HSE run on monoclinic hafnium(IV) oxide, Nb_Hf-Si_Hf pair finished: transition level ε(-1/-2) measured from the VBM = 4.88 eV, transition level ε(-1/-2) measured down from the CBM = 0.81 eV, transition level ε(-2/-3) measured from the VBM = 5.23 eV, transition level ε(-2/-3) measured down from the CBM = 0.46 eV
r²SCAN run on CdNi4Tm (#216), (111) slab, outermost layer Cd, subsurface Ni and, on the other side, outermost layer 3 Ni, subsurface Tm finished: mean specific surface energy = 1.93 J m⁻², azimuthally averaged mean surface stress (tensile > 0) = 1.3 N/m
r2SCAN with HSE06 band edges run on Zn3TeS2 (Cc), Zn vacancy, site 4a at 0.04 0.24 0.5 finished: transition level ε(-1/-2) measured from the VBM = 1.06 eV, transition level ε(-1/-2) measured down from the CBM = 1.52 eV
HSE run on In2CuAgTe4 (#82), (101) slab, outermost layer Ag, subsurface Te, from the bulk band edges finished: ionization potential = 5.28 eV
DD-RSH-CAM run on TaMg2N3 (#12), Ta_i center (remark: further charges may be stable) finished: transition level ε(+5/+4) measured from the VBM = 2.34 eV, transition level ε(+5/+4) measured down from the CBM = 0.06 eV, transition level ε(+4/+3) measured from the VBM = 2.36 eV, transition level ε(+4/+3) measured down from the CBM = 0.04 eV, transition level ε(+3/+2) measured from the VBM = 2.37 eV, transition level ε(+3/+2) measured down from the CBM = 0.02 eV
r²SCAN run on antiperovskite SnYb3O (#221), (110) slab, outermost layer a half layer of Yb, subsurface YbSnO finished: E_surf = 1.16 J m⁻²
r²SCAN run on Ba2In3Sn (Cm), (001) surface, ending in Ba over Sn finished: electron work function = 2.31 eV
r2SCAN with HSE06 band edges run on AlGa3N4 (#8), Mg_Ga center, Wyckoff 2a (0.25, 0, 0.58), at the chemical potential limit that most favors the defect (remark: further charges may be stable) finished: formation energy at the VBM for charge state 0 = 2.00 eV, formation energy at the VBM for charge state -1 = 2.59 eV
r2SCAN with HSE06 band edges run on In2TiO5 (indium titanate) (#62), Ti_i center (remark: further charges may be stable) finished: photoluminescence linewidth at 300 K for recombination of a valence-band hole with the defect in charge state +3 = 0.64 eV
r2SCAN+rVV10 with HSE06 band edges run on AgZn2AlTe4 (I-42m), Li on Zn's site finished: transition level ε(0/-1) measured from the VBM = 0.05 eV, transition level ε(0/-1) measured down from the CBM = 2.03 eV
r2SCAN+U+rVV10 run on CoPO3F·3H2O (#2), (010) slab, outermost layer H, subsurface H and F finished: outward relaxation of surface H atoms relative to the slab center = -0.14 Å
r2SCAN+rVV10 run on fibrous red elemental phosphorus (#2), (001) slab, outermost layer P, subsurface 3 P, from the bulk band edges finished: EA = 3.95 eV
r²SCAN run on Sn0.381Ti0.619O2 (#136), substitutionally disordered alloy finished: E_form = -2.74 eV atom⁻¹
r²SCAN run on φ-Al10Mn3, isolated Ru impurity (remark: it replaces Mn; with a chemical potential of -0.93 eV for the replaced atom) finished: enthalpy of solution from the pure element = -2.06 eV
r²SCAN run on NaCs2C6N9 (#176), (21-30) slab, outermost layer 0.5 N (out of NaN), subsurface C, 2 N (out of CN2), C, a half layer of N, Cs, C (out of CN2), N, NaN0.5 (out of NaN) and N, from the bulk band edges finished: ionization potential = 6.60 eV
r²SCAN run on NbN (niobium(III) nitride) (#109), (101) slab, outermost layer N, subsurface Nb finished: mean specific surface energy = 3.04 J m⁻², azimuthally averaged mean surface stress (tensile > 0) = 1.5 N/m
HSE run on La2O3 (P-3m1), H migration by the interstitial mechanism, hexagonal, charge +1 finished: barrier to migration along the (0 0 1) plane = 0.51 eV
r²SCAN run on CeAu2In (Fm-3m), (100) surface, ending in half a plane of Au over CeIn finished: E_surf = 1.13 J m⁻²
PBE0 run on MgO (magnesium monoxide), F_O-Ga_Mg pair finished: transition level ε(+2/0) measured from the VBM = 5.07 eV
HSE run on Pb0.933Zn0.067Se (#225), substitutionally disordered alloy finished: calculated band gap = 1.00 eV
r2SCAN with HSE06 band edges run on CdCu2SiTeSe3 (#8), F_Te center, under the most favorable growth conditions for the defect finished: formation energy at the VBM for charge state +1 = 0.70 eV, formation energy at the VBM for charge state 0 = 2.06 eV, formation energy at the VBM for charge state -1 = 3.44 eV
r2SCAN with HSE06 band edges run on 6H-rubidium magnesium trifluoride, Cl_F center, Wyckoff position 6h (0.52, 0.04, 0.25) finished: transition level ε(+2/+1) measured from the VBM = 0.30 eV, transition level ε(+2/+1) measured down from the CBM = 9.00 eV, transition level ε(+1/0) measured from the VBM = 1.54 eV, transition level ε(+1/0) measured down from the CBM = 7.76 eV
r2SCAN with HSE06 band edges run on Ga2Si2O7 (#14), Si_Ga center (remark: further charges may be stable) finished: no. of unpaired e⁻ (charge +1) = 0.00, no. of unpaired e⁻ (charge 0) = 1
HSE run on RuNiSrO6 (#5), (021) slab, outermost layer O, subsurface Ni, from the bulk band edges finished: EA = 5.16 eV
r2SCAN+rVV10 with HSE06 band edges run on Zn3CdSe4 (#38), N_Se center, 2b site (0.5, 0, 0.86) (remark: further charges may be stable) finished: transition level ε(0/-1) measured from the VBM = 0.07 eV, transition level ε(0/-1) measured down from the CBM = 1.96 eV
r²SCAN run on Al3Zr4C6 (#194), neutral V_Zr center, 4e site (0, 0, 0.12), under Zr-rich conditions finished: unrelaxed defect formation energy = 8.52 eV, change in total magnetization = 0.0 μ_B
r²SCAN run on Hf2MgO5 (#63), neutral V_O center, 8f site at (0, 0.31, 0.07), O-rich conditions finished: unrelaxed defect formation energy = 6.93 eV, change in total magnetization = 0.0 μ_B
r²SCAN run on Ga2Au2AgCa (#164), (10-10) slab, outermost layer AuGa, subsurface AuGa and, on the other side, outermost layer CaAg, subsurface AuGa finished: mean specific surface energy = 1.11 J m⁻², azimuthally averaged mean surface stress (tensile > 0) = 0.7 N/m
r2SCAN+rVV10 run on Ba2TiS4 (P21/m), (10-1) surface, ending in Ba over S finished: directionally averaged tensile surface stress = 0.1 N/m
r2SCAN with HSE06 band edges run on Sc2Mo3O12 (Pbcn), interstitial Sc (remark: further charges may be stable) finished: ZPL position for hole capture by a center of charge +2 = 3.38 eV, Franck–Condon shift for hole capture at charge +2 = 1.25 eV, average phonon energy for hole capture in charge state +2 = 80 meV, Huang–Rhys factor (lower bound) for hole capture in the +2 charge state = 15.6, classical barrier for nonradiative hole capture in charge state +2 = 0.90 eV, PL peak position for radiative hole capture by the +2 charge state = 2.13 eV
HSE run on Ruddlesden–Popper In2La2BaO7, (100) slab, outermost layer a half layer of O, subsurface 2 O, from the bulk band edges finished: EA = 2.54 eV
r²SCAN run on PdLaAsO (#129), (102) slab, outermost layer PdO, subsurface As finished: electron work function = 3.70 eV